compound  case  method  remark  result
fully NH-covered TiN(111), with NH on the N sites that continue the bulk lattice  C atom (bonded to 3 H and C; one of 3 alike) of intact adsorbed AlEt3, θ = 1.08 nm⁻²  r2SCAN ΔSCF on r2SCAN+rVV10 geometries  its lab check passed, but had no case like this; an idealized termination; the hole is probably overscreened in this small cell  C 1s BE (vs. EF, one-point calibration to experiment) 285.04 eV
(2×2)-O_fcc/Ir(111) at θ_O = 0.25  C atom (in CO; bonded to O, and to O of the surface) of reacted Cr(CO)6 (split into C4CrO4 (on Ir), CO2 (with O from the slab, with no bond to the surface) and CO (on Ir)), θ = 0.98 nm⁻²  PBEsol ΔSCF on r2SCAN+rVV10 geometries  its lab check passed, but had no case like this; other products may be lower  C 1s BE (vs. EF, one-point calibration to experiment) 288.80 eV
bare β-Si3N4(10-10)  C atom (in C6H6N; bonded to H and 2 C, and to Si of the surface) of reacted aniline (split into C6H6N (on Si) and H (on N)), coverage 0.76 per nm²  PBEsol ΔSCF on r2SCAN+rVV10 geometries  its lab check passed, but had no case like this; other products may be lower; less sure, as electrons probably drifted into a level that the hole pulls down  C 1s binding energy (referenced to the vacuum level of the adsorbate-free surface, calibrated to one measured line) 291.47 eV
bare Mo(110)  C atom (bonded to 3 H and C; one of 3 alike) of intact adsorbed tBuOH, coverage 0.89 per nm²  r2SCAN ΔSCF on r2SCAN+rVV10 geometries  its lab check passed, but had no case like this  C 1s BE (vs. EF, one-point calibration to experiment) 284.94 eV
OH-terminated anatase TiO2(001) (4.7 terminal OH nm⁻²)  C atom (in CH3O3S; bonded to 3 H and S) of the adsorbed product of the step OH* + MeSO3H → O3SMe* + H2O, θ = 0.78 nm⁻²  PBEsol ΔSCF on r2SCAN+rVV10 geometries  its lab check passed, but had no case like this; the real surface's full reconstruction is left out; the product may have lower forms  C 1s binding energy (referenced to the vacuum level of the adsorbate-free surface, calibrated to one measured line) 291.06 eV
adsorbate-free W (110) facet  C atom (bonded to 3 H and N; one of 6 alike) of intact adsorbed ZrCp(NMe2)3, θ = 0.88 nm⁻²  RPBE ΔSCF on r2SCAN+rVV10 geometries  its lab check passed, but had no case like this; partly dissociated, with a bond stretched by over 18%  C 1s BE (vs. EF, one-point calibration to experiment) 285.52 eV
monoclinic HfO2(-111) hydroxylated to 2.3 bridged and 2.3 terminal OH groups/nm²  C atom (in C10H24N3W; bonded to 3 H and C; 2.3 Å above the adsorbate-free surface's top heavy atom; one of 3 alike) of the adsorbed product of the step O-H* + W(NtBu)2(NMe2)2 → O-W(NtBu)2(NMe2)* + HNMe2, θ = 0.76 nm⁻²  r2SCAN ΔSCF on r2SCAN+rVV10 geometries  its lab check passed, but had no case like this; the product may have lower forms  C 1s binding energy (referenced to the vacuum level of the adsorbate-free surface, calibrated to one measured line) 289.31 eV
Si(100)-(2×1), with one Cl on each dimer atom  C atom (in CH4Al; bonded to 3 H and Al) of reacted AlHMe2 (split into CH4AlCl (with Cl from the slab, on Cl) and CH3 (on Si)), coverage 0.85 per nm²  r2SCAN ΔSCF on r2SCAN+rVV10 geometries  its lab check passed, but had no case like this; other products may be lower  C 1s binding energy (referenced to the vacuum level of the adsorbate-free surface, calibrated to one measured line) 288.41 eV
adsorbate-free Pt (111) facet  C atom (in C2H5; bonded to 2 H and C, and to Pt of the surface; one of 2 alike) of reacted AlEt3 (split into C2H5Al (on Pt) and 2 × C2H5 (on Pt)), θ = 0.94 nm⁻²  RPBE ΔSCF on r2SCAN+rVV10 geometries  its lab check passed, but had no case like this; other products may be lower  C 1s BE (vs. EF, one-point calibration to experiment) 283.31 eV
α-cristobalite SiO2(101) with 4.9 single silanols per nm²  C atom (in C5H5FeO3; bonded to H, 2 C and Fe; one of 3 alike) of the adsorbed product of the step O-Fe(C5H5)* + O3 → O-Fe(C5H5O3)* (earlier: FeCp2 binds at O-H and loses Cp as CpH), coverage 0.61 per nm²  PBEsol ΔSCF on r2SCAN+rVV10 geometries  its lab check passed, but had no case like this; the product may have lower forms; less sure, as electrons probably drifted into a level that the hole pulls down  C 1s binding energy (referenced to the vacuum level of the adsorbate-free surface, calibrated to one measured line) 290.40 eV
hydroxylated bixbyite In2O3(111), with 3.4 bridging OH per nm²  C atom (in C8H25HfN4; bonded to 3 H and N; one of 8 alike) of reacted Hf(NMe2)4 (turned into C8H25HfN4 (with H from the slab, on In and O)), coverage 0.56 per nm²  PBEsol ΔSCF on r2SCAN+rVV10 geometries  its lab check passed, but had no case like this; other products may be lower  C 1s binding energy (referenced to the vacuum level of the adsorbate-free surface, calibrated to one measured line) 289.84 eV
adsorbate-free Co (0001) facet  C atom (in CH3; bonded to 3 H, and to 3 Co of the surface) of reacted ZnMe2 (split into CH3Zn (on Co) and CH3 (on Co)), θ = 1.19 nm⁻²  PBEsol ΔSCF on r2SCAN+rVV10 geometries  its lab check passed, but had no case like this; other products may be lower  C 1s BE (vs. EF, one-point calibration to experiment) 283.91 eV
adsorbate-free Al (111) facet  C atom (bonded to 3 H and N; one of 6 alike) of intact adsorbed ZrCp(NMe2)3, θ = 0.91 nm⁻²  r2SCAN ΔSCF on r2SCAN+rVV10 geometries  its lab check passed, but had no case like this; partly dissociated, with a bond stretched by over 18%; the hole is probably overscreened in this small cell  C 1s BE (vs. EF, one-point calibration to experiment) 285.75 eV